Crystal & Space group & Case & Functional & Remark & Result & measured \\
\hline
3C-carborundum (110) surface & - & 15.5 Å film, hydrogen-capped & HSE06@PBE & - & calculated E$_g$ (direct) 2.643 eV & bulk SiC (cubic, F-43m): smallest direct gap 6.0 eV (300 K) \\
Janus PtSSe & P3m1 & nanosheet, 2 layers & PBE+D3(BJ) & doubtful & ionisation energy 4.62 eV & - \\
digallium trisulfide & R$\bar{3}$ & - & PBE & - & calculated E$_g$ (direct) 0.533 eV & Ga2S3 (Cc): band gap 3.2 eV \\
BeBrCl & Ima2 & - & rev-vdW-DF2 & - & E$_{form}$ -1.41 eV atom⁻¹ & - \\